Computed values

With DFT (r2SCAN), we obtain for MgZr₅Rh₆ in Immm, #71 a plasma frequency of 3.93 eV, a rms Fermi velocity of 3.84 ×10⁵ m/s, a resistivity times mean free path of 13.1 ×10⁻¹⁶ Ω m², a lowest plasma frequency of 3.13 eV, a highest plasma frequency of 4.61 eV and a resistivity times mean free path along best axis of 10.1 ×10⁻¹⁶ Ω m².
Calculations on Tl₂Cd₃F₈ in C2/m, #12 with r²SCAN shifted to the HSE06 gap yield an onset of direct absorption at 1 per μm of 4.72 eV, a theoretical onset above band gap of 0.42 eV, an onset of direct absorption at 10 per μm of 5.25 eV, a direct absorption at 589 nm of 0.00 per μm and an efficiency of an ideal solar cell 0.5 μm thick by direct absorption of 0.0 %.
With DFT (r2SCAN), we obtain for Y₃Mg₃C in Fd3̄m, #227 a permittivity at 633 nm (ε1) of -6.8 and a permittivity at 633 nm (ε2) of 16.
With DFT (r2SCAN), we obtain for KCu2NbS4 in Ama2 a bulk over shear modulus of 2.17, a longitudinal sound speed of 3.39 km/s, a transverse sound speed of 1.81 km/s, a mean sound speed of 2.02 km/s, a Debye temperature of 210 K and a minimum lattice thermal conductivity of 0.47 W/(m K).
With r²SCAN+U, we obtain for FeNbF₆ in P1̄, #2 an electron density of states mass of 7.3 m_e, an effective density of conduction states at 300 K of 5e+20 per cm³, a distance to the next conduction band of its spin of 0.06 eV, a distance to the conduction bottom of the other spin of 0.56 eV, a hole mass of 7.5 m_e and a hole density of states mass of 4.5 m_e.
With DFT (r2SCAN), we obtain for Ca₄GeS₅ in I4, #79 a formation energy of -1.99 eV per atom.
With DFT (r2SCAN), we obtain for Co₃Ni₄Ir in C2/m, #12 a mean Bader charge (Co) of 0.18 e, a mean Bader charge (Ni) of -0.01 e and a mean Bader charge (Ir) of -0.53 e.
Calculations on BaAuIn₂Ge in I4mm, #107 with DFT (r2SCAN) yield a formation energy of -0.60 eV per atom.